DFT results

Within PET-OMAD-S (machine-learned potential), VRh (Cmmm) is found to have a shear modulus (VRH average) of 91.43 GPa, an E_Hill of 243.4 GPa, a ν (Hill average) of 0.331, a longitudinal sound velocity v_l (polycrystalline) of 6.099 km s⁻¹, a polycrystalline shear wave velocity of 3.066 km s⁻¹ and a Debye temperature derived from elastic moduli of 433.9 K. Sc2SeP (R3m) was studied in GGA-PBEsol, where its formation energy from the elements equals -1.65 eV atom⁻¹.